DFT results

- Te(tBu)2 adsorbed on α-cristobalite SiO2(101) with 4.9 single silanols per nm², coverage 0.61 per nm², intact: rev-vdW-DF2//r2SCAN+rVV10 (remark: the same calculation in r2SCAN+rVV10 missed its lab check) ΔE_ads (negative means binding) -0.74 eV
- CH3C(CH2)OH adsorbed on Si-terminated MnP-type RhSi(011) (axes b < a < c): optB88-vdW//rev-vdW-DF2 (remark: the same calculation in rev-vdW-DF2 missed its lab check) binding energy to the surface (negative if bound) -1.11 eV, formation energy taking CH4(g), H2O(g) and H2(g) as reference states 2.20 eV
- SF6 on clean α-Al2O3(0001), coverage 0.73 per nm², intact: r2SCAN+rVV10 (remark: not checked against measurements) ΔE_ads (negative means binding) -0.47 eV
- AlMe2Cl adsorbed on fluorinated anatase TiO2(001), with 4.7 terminal F per nm², coverage 0.78 per nm², intact: ωB97M-V//r2SCAN+rVV10 (remark: not checked against measurements; the real surface's reconstruction is left out; counts from the monomer, though the vapour can be largely dimers) ΔE_ads (negative means binding) -1.57 eV
- AlMe3 adsorbed on bare GaSb(110), coverage 0.63 per nm², intact: r2SCAN+rVV10 (remark: this method missed its lab check; counts from the monomer, though the vapour can be largely dimers) ΔE_ads (negative means binding) -1.04 eV
- Al(N(CH3)2)2Cl adsorbate on the aluminum-terminated (110) face of gamma-TiAl: r2SCAN+rVV10//rev-vdW-DF2 (remark: the same calculation in rev-vdW-DF2 missed its lab check; the slab's lower magnetic state isn't used) binding energy to the surface (negative if bound) -3.04 eV, formation energy (reference states: Al(s), CH4(g), NH3(g), HCl(g), H2(g)) -0.40 eV
- SiH2 adsorption on Si(100)-2×1 with a single Cl on each atom of every dimer, coverage 0.85 per nm², intact: ωB97M-V//r2SCAN+rVV10 (remark: not checked against measurements; at best metastable, as a reacted form is lower in r2SCAN+rVV10) ΔE_ads (negative means binding) -0.87 eV
- CuF adsorbed on the Cu(111) surface: rev-vdW-DF2 (remark: this method missed its lab check) binding energy to the surface (negative if bound) -2.40 eV, ΔE_f (vs. Cu(s), HF(g), H2(g)) 0.60 eV
- Al(CH3)2F adsorbed on the Mo(110) surface: optB88-vdW//rev-vdW-DF2 (remark: the same calculation in rev-vdW-DF2 missed its lab check; a pose with a barely broken bond is lower; some starts fell apart, so it may be short-lived) binding energy to the surface (negative if bound) -1.75 eV, ΔE_f [Al(s), CH4(g), HF(g), H2(g) reference] -2.09 eV
- TiN(111) with 1 ML NH on the next N sites and adsorbed SOCl2, coverage 1.08 per nm², intact: vdW-DF2 (remark: not checked against measurements; an idealized termination; at best metastable, as a reacted form is lower in r2SCAN+rVV10; a bond of the surface opens) ΔE_ads (negative means binding) -2.32 eV
- SiH3(NMe2) adsorbed on a free sheet of graphene, coverage 0.77 per nm², intact: RPBE-D3//r2SCAN+rVV10 (remark: not checked against measurements) ΔE_ads (negative means binding) -0.42 eV
- Ru(PF3)5 adsorbed on the Ru(0001) surface: r2SCAN+rVV10//rev-vdW-DF2 (remark: the same calculation in rev-vdW-DF2 missed its lab check) binding energy to the surface (negative if bound) -0.79 eV, ΔE_f [Ru(s), HF(g), PH3(g), H2(g) reference] -11.29 eV
- thiophene adsorbed on Si0.5Ge0.5(100)-(2×1), with one H on each dimer atom, coverage 0.82 per nm², intact: rev-vdW-DF2//r2SCAN+rVV10 (remark: not checked against measurements; one random arrangement of the alloy) ΔE_ads (negative means binding) -0.30 eV
- AlMe3 adsorbed on hydroxylated monoclinic HfO2(-111), with 2.3 terminal OH and 2.3 bridging OH per nm², coverage 0.76 per nm², intact: rev-vdW-DF2//r2SCAN+rVV10 (remark: not checked against measurements; counts from the monomer, though the vapour can be largely dimers) ΔE_ads (negative means binding) -1.65 eV
- GeH4 adsorbed on fluorinated monoclinic ZrO2(-111), with 18.0 F per nm², coverage 0.75 per nm², intact: r2SCAN+rVV10 (remark: not checked against measurements; the surface is metastable, as it has a lower form) ΔE_ads (negative means binding) -0.31 eV
- AlCl3 on the bare surface of amorphous InGaZnO4, coverage 0.86 per nm², intact: RPBE-D3//r2SCAN+rVV10 (remark: not checked against measurements; one small patch, and a learned potential made the glass; counts from the monomer, though the vapour can be largely dimers) ΔE_ads (negative means binding) -3.04 eV
- surface-bound SiF3CH3 on silicon-terminated NbSi2(10-12): optB88-vdW//rev-vdW-DF2 (remark: the same calculation in rev-vdW-DF2 missed its lab check) binding energy to the surface (negative if bound) -0.39 eV, formation energy referenced to gas-phase CH4, SiH4, HF and H2 -4.42 eV
- AlMe3 adsorbed on β-Si3N4(0001) with 6.0 Si-H and 6.0 NH per nm², coverage 0.67 per nm², intact: r2SCAN+rVV10 (remark: not checked against measurements; counts from the monomer, though the vapour can be largely dimers) ΔE_ads (negative means binding) -0.99 eV
- MeOH adsorbed on hydroxylated wurtzite ZnO(10-10), with 3.0 terminal OH, 3.0 bridging OH and 3.0 H2O per nm², coverage 0.75 per nm², intact: HSE06-D3//r2SCAN+rVV10 (remark: not checked against measurements) ΔE_ads (negative means binding) -0.69 eV
- cyclic surface species [CH2CH2CH2CH2CH2CH2] on the Al termination of Al3Ti(110): RPBE//rev-vdW-DF2 (remark: the same calculation in rev-vdW-DF2 missed its lab check) binding energy to the surface (negative if bound) 0.18 eV, ΔE_f [CH4(g)/H2(g) reference] 4.90 eV
- WF6 on GaN(0001) with the top Ga atoms 75% NH2- and 25% NH3-covered, coverage 0.95 per nm², intact: r2SCAN+rVV10 (remark: not checked against measurements; the gap nearly closes, so it's sensitive to the cell and method; the slab has an unscreened polarization field) ΔE_ads (negative means binding) -0.33 eV
- otherwise bare NiAl(110) slab with adsorbed acetic acid, coverage 1.08 per nm², intact: vdW-DF2 (remark: the same calculation in r2SCAN+rVV10 missed its lab check; at best metastable, as a reacted form is lower in r2SCAN+rVV10) ΔE_ads (negative means binding) -0.59 eV
- cyclic surface species [CH2CH2CH2CH2CH2CH2] on the Si termination of Mo5Si3(110): r2SCAN+rVV10//rev-vdW-DF2 (remark: the same calculation in rev-vdW-DF2 missed its lab check) binding energy to the surface (negative if bound) -0.52 eV, ΔE_f [CH4(g)/H2(g) reference] 3.83 eV
- BMe3 adsorbed on bare Rh(111), coverage 1.01 per nm², intact: vdW-DF2 (remark: the same calculation in r2SCAN+rVV10 missed its lab check) ΔE_ads (negative means binding) -0.39 eV